We ran r²SCAN on an extra Mg atom in amorphous sp²-bonded BN (charge 0, mean over cells) (remark: the glass is a bond-switching model) and found that its Bader charge on the magnesium (Mg) atom at the migration transition state is 1.72 e, its M_tot at the migration TS is 0 μB, its nearest-neighbor distance of Mg at the transition state of migration is 1.95 Å and its E_strain(TS) of the amorphous host, migration is 2.78 eV.
When Mg diffusing by the vacancy mechanism in AlNi (Pm-3m) (on Al's site, paired with a vacancy of Al) is calculated with r²SCAN, the Bader charge on Mg in the most stable configuration is 1.59 e, the m_Mg, lowest-energy state is 0.0 μB, the defect relaxation volume in the ground state is -3.3 Å3, the shortest Mg–Ni interatomic distance in the most stable configuration is 2.55 Å and the shortest Mg–Al interatomic distance in the most stable configuration is 2.80 Å.
When Mg adatom on free-standing 1H-MoSe₂ monolayer with a MoSe_6 vacancy, one Mo removed with all six nearest Se (where it lands) is calculated with r²SCAN+rVV10, the Bader partial charge of magnesium is 1.43 e, the Hirshfeld spin moment of Mg is 0.03 μB, the total spin moment of the cell is 2 μB and the minimum Mg–Mo separation is 3.10 Å.
When magnesium on the molybdenum sublattice at the γus configuration for (112) slip by 1/2[11-1] in Mo (Im-3m) is calculated with r²SCAN, the Bader charge on Mg at the site closest to the fault plane is 1.54 e, the nearest-neighbour distance of Mg at the site closest to the fault plane is 2.737 Å, the Q_Bader(Mg), far from the fault is 1.56 e, the Mg nearest-neighbour distance far from the fault plane is 2.776 Å and the relaxation volume at a bulk-like site far from the fault plane is 0.8 Å3.
We ran r²SCAN on Mg substituting for In at the (110) antiphase boundary in InAs (F-43m) (after sliding sideways from the ideal structure, charge -1) and found that its Bader charge on Mg at the site closest to the fault plane is 1.55 e, its nearest-neighbour distance of Mg at the site closest to the fault plane is 2.579 Å, its Q_Bader(Mg), far from the fault is 1.59 e and its Mg nearest-neighbour distance far from the fault plane is 2.599 Å.
We ran r²SCAN on r²SCAN+rVV10 geometries on a Mg atom (bonded to 6 C, and to 2 O of the surface) of intact adsorbed MgCp2 on hydroxylated (-111) surface of monoclinic HfO₂ with 2.3 terminal and 2.3 bridging OH groups per nm² (coverage 0.76 per nm²) (remark: partly dissociated, with a bond stretched by over 18%) and found that its ground-state partial charge on Mg from Bader analysis is 1.68 e, its Bader charge of Mg with the core hole (hole charge included) is 2.15 e and its Bader electron gain ΔN of the adsorbate in response to core ionization (overestimates the transferred charge) is 0.21.
When a surface Mg atom (bonded to 5 O, and to N of the adsorbate; 0.1 Å above the adsorbate-free surface's top heavy atom) beside intact adsorbed SiMe3(NMe2) on bare MgO(100) (coverage 0.71 per nm²) is calculated with r²SCAN on r²SCAN+rVV10 geometries, the ground-state partial charge on Mg from Bader analysis is 1.68 e and the Bader charge of Mg with the core hole (hole charge included) is 2.26 e.
When magnesium at a substitutional gallium site at the extrinsic stacking fault on the (0001) plane in GaN (P6₃mc) (charge -1) is calculated with r²SCAN, the Bader charge on Mg at the site closest to the fault plane is 1.69 e, the nearest-neighbour distance of Mg at the site closest to the fault plane is 2.031 Å, the Q_Bader(Mg), far from the fault is 1.70 e and the Mg nearest-neighbour distance far from the fault plane is 2.034 Å.
We ran r²SCAN on interstitial Mg in amorphous TiSi (relaxed from the largest voids, mean over sites) (remark: a learned potential made the glass) and found that its Bader charge of Mg at its equilibrium site is 1.53 e, its QTAIM atomic volume of Mg at the equilibrium position is 5.7 Å3, its magnetic moment of Mg at its equilibrium site is 0.0 μB and its shortest interatomic distance from Mg after relaxation is 2.55 Å.
When Mg on Ru's site at the I2 stacking fault on (0001) in Ru (P63/mmc) is calculated with r²SCAN, the Bader charge on Mg at the site closest to the fault plane is 1.59 e, the nearest-neighbour distance of Mg at the site closest to the fault plane is 2.73 Å, the Q_Bader(Mg), far from the fault is 1.60 e, the Mg nearest-neighbour distance far from the fault plane is 2.69 Å and the relaxation volume at a bulk-like site far from the fault plane is 2.4 Å3.
When a single Mg atom inserted into an amorphous SiCN:H network with 39 at.% H (charge +2, mean over cells' lowest sites) is calculated with r²SCAN (remark: the glass is a bond-switching model), the Bader partial charge of magnesium is 1.73 e and the total spin moment of the cell is 0 μB.
We ran r²SCAN on r²SCAN+rVV10 geometries on a Mg atom (bonded to 10 C, and to O of the surface) of intact adsorbed Mg(EtCp)2 on α-cristobalite SiO₂ (101) with silanol number αOH = 4.9 nm⁻² (single silanols) (coverage 0.61 per nm²) and found that its ground-state partial charge on Mg from Bader analysis is 1.67 e, its Bader charge of Mg with the core hole (hole charge included) is 2.13 e and its Bader electron gain ΔN of the adsorbate in response to core ionization (overestimates the transferred charge) is 0.09.